zinc-blende indium phosphide, Hf at the In position (HfIn), with the pure elements as reservoirs
functional: HSE06
remark: a hybrid suits this metal reservoir poorly; not checked against measurements
defect formation energy at mid-gap: -0.62 eV
energetically most favorable charge state, Fermi level halfway between VBM and CBM: 1 e
E_f(q = +1, EF = E_VBM): -1.33 eV

α-arsenic triselenide, Cl at the Se position (ClSe), on the 4e site with 2 As neighbours at a mean 2.41 Å, with the pure elements as reservoirs
functional: HSE06
remark: not checked against measurements
defect formation energy at mid-gap: 0.20 eV
energetically most favorable charge state, Fermi level halfway between VBM and CBM: 1 e
E_f(q = +1, EF = E_VBM): -0.83 eV
E_f(q = 0, EF = E_VBM): 0.25 eV
E_f(q = -1, EF = E_VBM): 1.91 eV

zinc-blende aluminum arsenide (F-43m, no. 216), La at the Al position (LaAl), with the pure elements as reservoirs
functional: HSE06
remark: a hybrid suits this metal reservoir poorly; not checked against measurements
defect formation energy at mid-gap: 0.32 eV
energetically most favorable charge state, Fermi level halfway between VBM and CBM: 0.00 e
E_f(q = +1, EF = E_VBM): -0.07 eV
E_f(q = 0, EF = E_VBM): 0.32 eV

β-molybdenum disilicide (P6_222, no. 180), interstitial Ru (Ru_i), with the pure elements as reservoirs
functional: r²SCAN with HSE06 band edges
remark: an unsure finite-size correction; a lower state may be missing; not checked against measurements
defect formation energy at mid-gap: 4.67 eV
energetically most favorable charge state, Fermi level halfway between VBM and CBM: -2 e